DFT results

At the DFT (PBEsol) level, SnBe₂SiP₄ (I4̄) ((001)-plane biaxial strain: +3%) (remark: doubtful) shows a static dielectric constant of 12.5.
According to DFT (r2SCAN), W₅Ta (Cmmm) (at a pressure of 6 GPa) has a largest W–ligand distance in the first coordination shell of 2.753 Å and a volume change of -1.912 %.
According to SevenNet-0 (machine-learned potential), Nb₅TaLi₂O₁₆ (P1) has an E_f of -2.60 eV atom⁻¹.
According to DFT (r2SCAN), Ga4PAs3 (P-4m2) has a Debye temperature Θ_D from the average sound velocity of 370.6 K.